Simulation summary

* amorphous InGaZnO4 (cooled at 270 K/ps), Zn atom (bonded to 4 O at 1.88 to 2.16 Å), defect-free, quenched sample 6: r2SCAN with semicore states (remark: such values missed their lab check; a learned potential made the glass) C_Q(⁶⁷Zn) 35.5 MHz
* rutile O<sub>2</sub>Ti, Mg atom occupying a Ti lattice site, charge -1, spin 1/2, about Cs symmetry, nucleus: Mg with 6 O at 2.03 to 2.08 Å, part of the defect, 2.08 Å from the atom with the most spin: HSE (remark: this charge is never the stable one) ²⁵Mg nuclear quadrupole coupling constant 2.63 MHz, electric field gradient asymmetry parameter 0.37, spin-up minus spin-down electron count in the atom's Voronoi cell -0.003 electrons, spin-up minus spin-down s occupation in the atom's PAW sphere -0.001 electrons, p-orbital spin population in the atom's PAW sphere -0.001 electrons
* gas-phase dissociative electron attachment e⁻ + Y(tBu)Cl2 → Y(tBu)Cl + Cl⁻: PBE0-D3(BJ)//ωB97X-D3(BJ) (remark: not checked against measurements) thermochemical threshold at 0 K 1.79 eV
* the aqueous cleavage of the Zr-O bond of Zr(OH)3-OZr(OH)3 (a cluster model of ZrO2) by HO2⁻ (keeping its O-O bond), 3 further explicit waters, etchant at 1 mol/L, a path on which the metal first binds the new group: ωB97M-V/SMD//B3LYP-D4 (remark: this method missed its lab check; the metal has fewer neighbors than in many solids, so may react far more easily than its film; the metal may hold too few waters; ωB97M-V's barriers on metals are below measured ones; forms with a further bridge, which can be much lower, were left out) ΔG‡ at 25 °C (maximum rise in G from the reactants or any prior minimum) 51.6 kJ/mol, log10(k<sub>Eyring</sub>/s⁻¹) per bond at 25 °C with 1 mol/L etchant 3.8
* a free-standing (0001) film of 6 cation layers cut from wurtzite (P63mc) ZnO, 2×2 cell, with 2 × (NH2⁻ added on the positive face and H⁺ added on the negative face) per 36 Å² cell: r2SCAN+rVV10 (remark: not checked against measurements) interplanar spacing of cation planes 1 and 2, indexed from the surface the polarization points toward 2.627 angstrom, interplanar spacing of cation planes 2 and 3, indexed from the surface the polarization points toward 2.601 angstrom, interplanar spacing of cation planes 3 and 4, indexed from the surface the polarization points toward 2.608 angstrom, interplanar spacing of cation planes 4 and 5, indexed from the surface the polarization points toward 2.608 angstrom, interplanar spacing of cation planes 5 and 6, indexed from the surface the polarization points toward 2.614 angstrom
* aqueous conversion of [Hg(SO4)(H2O)5] (octahedral, singlet, ligand bound by 1 sulfuryl O) to [Hg(SO4)(H2O)3] (seesaw, singlet, ligand bound by 1 sulfuryl O), balanced by liquid water; ligand, in any protonation state: sulfate: PBE0-D3(BJ)/SMD//B3LYP-D4 with no outer waters (remark: not checked against measurements) standard Gibbs energy change at 25 °C 4.0 kJ/mol
* the reactant complex of the gas-phase ligand exchange RuF5 + SiH2Cl2 → RuHF4 + SiHCl2F, quartet: r2SCAN-D4//ωB97X-D3(BJ) (remark: not checked against measurements) enthalpy minus the summed enthalpies of the isolated reactants, all at 298 K -88.2 kJ/mol
* TiB2 in P6/mmm, Ni on B's site: PBEsol on r2SCAN geometries (remark: not checked against measurements; may not be converged with the cell's size) dissolution energy of Ni with elemental bulk Ni and B as reference states 3.06 eV
* gas-phase electron-impact dissociative ionization PtO(OH)<sub>2</sub> + e⁻ → OH⁺ + PtO(OH) + 2e⁻: ωB97M-V//ωB97X-D3(BJ) (remark: not checked against measurements) thermochemical threshold at 0 K 15.16 eV
* amorphous Si<sub>3</sub>N<sub>4</sub> surface with 4.3 NH<sub>2</sub> nm⁻² and 4.3 NH nm⁻², reaction [C5H9O2]* + MoO2Cl2 → Cl* + [C5H9O2]MoO2Cl at a full inhibitor layer of pivalic acid (bound by tBuCOOH + NH2* → C5H9O2* + NH3; 3.4 per nm²), A = 1.16 nm² per cell: rev-vdW-DF2//r2SCAN+rVV10 (remark: not checked against measurements; a higher saddle may lie on the way; an unconfirmed saddle; its edge-sharing tetrahedra may be unusually reactive; one patch of a glass that a learned potential made; the slab has a lower form) transition-state energy referenced to the reactants at infinite separation 1.99 eV, ΔE‡ (from the adsorbed state) 2.27 eV
* dissociative electron capture by gaseous SiH<sub>2</sub>(C<sub>2</sub>H<sub>4</sub>) to give SiH(C<sub>2</sub>H<sub>4</sub>)⁻ and atomic hydrogen: ωB97M-V//ωB97X-D3(BJ) (remark: not checked against measurements) thermochemical threshold at 0 K 2.19 eV
* monoclinic Ga<sub>2</sub>O<sub>3</sub>, Pt atom occupying a Ga lattice site, gallium site having 6 oxygen neighbours, mean distance 2.00 Å, excess of spin-up over spin-down worth 0 μB at charge +1 and 1 μB at charge 0: DD-r2SCAN + one-dimensional multiphonon theory with HSE06 coupling (remark: other routes probably dominate; such values missed their lab check badly, and real capture can be far faster) direct non-radiative multiphonon capture cross-section for electrons at room temperature, defect initially in charge state +1 3.4e-16 cm²
* gaseous AlCpCl2, name: dichloro(cyclopentadienyl)aluminium: ωB97X-D3(BJ) stockholder (Hirshfeld) charge on Al 0.46 e, total Hirshfeld charge of the cyclopentadienyl group 0.05 e, partial charge per Cl atom (Hirshfeld) -0.25 e
* α-quartz O<sub>2</sub>Si, vacancy–P complex (V<sub>O</sub>–P<sub>Si</sub>), spin state with total moment 1 μB for defect charge 0 and 0 μB for defect charge -1, metastable form of the defect at charge -1: DD-r2SCAN (remark: such values missed their lab check) lattice relaxation energy in charge state 0, starting from the relaxed structure of charge state -1 1.45 eV, Huang–Rhys factor in charge state 0, starting from the geometry of charge state -1 39, accepting-mode phonon energy ħΩ for charge state 0, along the 0/-1 configuration coordinate 31 meV, lattice relaxation energy in charge state -1, starting from the relaxed structure of charge state 0 1.57 eV, Huang–Rhys factor in charge state -1, starting from the geometry of charge state 0 38, accepting-mode phonon energy ħΩ for charge state -1, along the 0/-1 configuration coordinate 35 meV
* monoclinic O<sub>2</sub>Zr in No. 14, vacancy–vacancy complex (V<sub>Zr</sub>–V<sub>O</sub>), energetically preferred configuration in each charge state: r²SCAN (remark: not checked against measurements) relaxation volume ΔV<sub>rel</sub> of the -2 charge state, Fermi energy at the valence band edge 4.6 Å^3, relaxation volume of the defect with charge -2, electron chemical potential at the CBM 4.4 Å^3, ∂E^f/∂ε<sub>biax</sub>, (001) plane, tensile ε > 0, q = -2, E<sub>F</sub> = VBM -120 meV/%, first derivative of the defect formation energy with respect to tensile strain, [100] uniaxial stress, q = -2, Fermi level pinned at the top of the valence band -91 meV/%
* BN in No. 216, Mg atom occupying a B lattice site, defect density 1e20 cm-3, +1 charge state, 2 unpaired spins, electron-phonon scattering not included: r2SCAN + T-matrix and Boltzmann transport (remark: this method missed its lab check on dopants that give free carriers; leaves out scattering by the defect's spin or reorientation; rough, as its spin state depends on the k-points; sensitive to a small gap between the defect's levels) average mass-only phonon-defect scattering rate at 3 THz 0.027 ns⁻¹, average mass-only phonon-defect scattering rate at 4 THz 0.092 ns⁻¹, average mass-only phonon-defect scattering rate at 6 THz 0.56 ns⁻¹, average mass-only phonon-defect scattering rate at 8 THz 2.4 ns⁻¹, average mass-only phonon-defect scattering rate at 12 THz 32 ns⁻¹, average mass-only phonon-defect scattering rate at 16 THz 71 ns⁻¹
* threefold-coordinated C atom with one dangling bond and three Si neighbours, near the interface between SiO<sub>2</sub> and the polar (0001) and (000-1) faces of 4H-SiC (model no. 4), 0.8 Å into the 4H-SiC from interface 2, the C face, (000-1), of 4H-SiC against SiO2, total charge 0, reaction: C• + H2 → C-H + H: LC-ωPBE (remark: one path at one site in one model; the same calculation in HSE06 missed its lab check) forward activation energy 0.16 eV
* regular B-N bond near the interface of h-BN on monolayer MoS2, 1.8 Å into the h-BN from interface 1, total charge 0, reaction: among the atoms of B-N + H2, a step that breaks H-H and forms B-H and N-H: RPBE (remark: one path at one site in one model; an end point may not be fully relaxed; may include a change elsewhere in the stack; not checked against measurements) reaction energy, ΔE 1.14 eV
* F in place of O at the 180° domain wall on (11-20) in R3c LiNbO3, the Y wall, charge +1, defect at (0.875, 0.25, 0.625) of the non-polar parent's rhombohedral cell, one defect per 82 Å² of wall: HSE06 on r2SCAN+rVV10 geometries (remark: not checked against measurements; uncorrected for its images' field, which can attract the wall) E<sub>b</sub> (wall step through the defect, easier direction) 0.052 eV, energy barrier for the domain wall to step through the defect in the harder direction 0.075 eV, overall migration barrier of the domain wall past the defect in the easier direction 0.278 eV, maximum cumulative energy rise as the domain wall passes the defect, harder direction 0.316 eV
* the aqueous cleavage of the Si-O bond of SiF3-OSiH3 (a cluster model of SiO2) by H2SO4, 3 further explicit waters, etchant at 1 mol/L, its parts already together, associative path: B3LYP-D4/C-PCM (remark: this method missed its lab check) Gibbs free energy increase at 25 °C between the two points that define the ωB97M-V barrier 60.3 kJ/mol
* gaseous GeMe3(SMe), name: (methanethiolato)trimethylgermane: ωB97M-V without VV10//ωB97X-D3(BJ) (remark: not checked against measurements) mean static electronic polarizability ⟨α⟩ 15.5 Å^3
* bare TiN(100), full inhibitor layer of hexafluoroacetylacetone (enol) (bound by Hhfac → C5HO2F6* + ½ H2), 1.78 nm² cell, 2.8 molecules per nm²: r2SCAN+rVV10 (remark: the full layer is bonded otherwise than a lone molecule) work function (WF) 4.63 eV
* IrI2 adsorbed on Al/Ir-terminated IrAl(110): RPBE//rev-vdW-DF2 (remark: the same calculation in rev-vdW-DF2 missed its lab check) formation energy E<sub>f</sub> with respect to solid iridium and gaseous HI and H<sub>2</sub> -1.66 eV
* vacancy of Mo in free-standing monolayer MoS2 (2H) under 2% biaxial compression: HSE (remark: such values missed their lab check) (0/+1) defect level above the top of the valence band 0.15 eV, (0/+1) defect level below the bottom of the conduction band 2.35 eV, vacuum-referenced (+1/0) charge transition level -6.14 eV, (-1/0) defect level above the top of the valence band 1.31 eV, (-1/0) defect level below the bottom of the conduction band 1.19 eV, vacuum-referenced (0/-1) charge transition level -4.98 eV
* gas-phase reaction HfCl3(SH) → HfCl3 + SH: ωB97M(2)//PBE0-D3(BJ) (remark: not checked against measurements) bond dissociation energy at 298 K (as an enthalpy) 389.2 kJ/mol
* gaseous MoO(acac), name: (acetylacetonato)oxomolybdenum: B2GP-PLYP-D3(BJ)//ωB97X-D3(BJ) (remark: not checked against measurements; a ground state's spin is unsure) vertical IE 6.50 eV, adiabatic ionisation energy 6.46 eV, vertical EA 0.55 eV, adiabatic electron affinity 0.82 eV
* Ge(111) with a full monolayer of Cl, one bound to each top Ge atom, surface Cl atom (bonded to Ge; level with the surface's top heavy atom; one of 9 alike): r2SCAN+rVV10 chlorine–germanium bond length 2.15 angstrom
* cubic SiC (3C, F-43m) with 3.12% of the silicon atoms replaced by bismuth (1.5×10²¹ cm⁻³), periodically repeated neutral dopants, lattice constants fixed at the undoped r2SCAN values, no SOC: r²SCAN (remark: not checked against measurements) band velocity at the Fermi surface normalized to the undoped band's (corrected for the dopant array's band folding) 0.98, spectral weight of the unfolded band at the Fermi surface 97 %, Bi character of the band at the Fermi surface 4.7 %, fraction of the band on the replaced host atom prior to doping, at the Fermi surface 2.3 %
* Mo(110) (clean surface), reaction Mo(NtBu)2(NMe2)2 → Mo(NtBu)2(NMe2)* + NMe2* (Mo(NtBu)2(NMe2)2 = bis(tert-butylimido)bis(dimethylamido)molybdenum) at a full inhibitor layer of bis(dimethylamino)dimethylsilane (bound by SiMe2(NMe2)2 → SiC6H17N2* + ½ H2; 2.0 per nm²), surface cell area 1.54 nm², p = 10 Pa: transition-state theory on rev-vdW-DF2//r2SCAN+rVV10 (remark: not checked against measurements; a higher saddle may lie on the way; an unconfirmed saddle; the inhibitors move aside, over an unknown barrier; with estimated vibrations) log k (base 10, k in s⁻¹) for the surface reaction from the adsorbed state at 250 °C -24.3
* OH-terminated m-HfO<sub>2</sub>(-111) (terminal OH: 2.3 nm⁻², bridging OH: 2.3 nm⁻²), Cl atom (in ClSi; bonded to Si, and to Hf of the surface) of reacted SiCl2 (split into ClSi (on Hf and O) and Cl (on Hf)), θ = 0.76 nm⁻²: HSE06 ΔSCF on r2SCAN+rVV10 geometries (remark: its lab check passed, but had no case like this; other products may be lower) Cl 2p3/2 binding energy (referenced to the vacuum level of the adsorbate-free surface, calibrated to one measured line) 204.26 eV
* Cu(111) (clean surface), HfI4 adsorbed on a full inhibitor layer of acetic acid (bound by AcOH → C2H3O2* + ½ H2; 6.7 per nm²), less one molecule per cell,, A = 1.48 nm² per cell: transition-state theory on rev-vdW-DF2//r2SCAN+rVV10 (remark: not checked against measurements; with estimated vibrations) 150 °C rate constant for desorption as the intact molecule, as log10(k/s⁻¹) 12.2
* GaN, F–O complex (F<sub>i</sub>–O<sub>N</sub>), charge +1, spin 1/2, about C1 symmetry, nucleus: Ga with 4 N at 1.89 to 1.95 Å, 1.89 Å from the atom with the most spin: HSE (remark: this charge is never the stable one; the isotropic part lacks core polarization) ⁶⁹Ga principal hyperfine coupling constant (smallest in magnitude) -102 MHz, gallium-69 hyperfine parameter along the principal axis of second-strongest coupling -107 MHz, gallium-69 hyperfine parameter along the principal axis of strongest coupling -109 MHz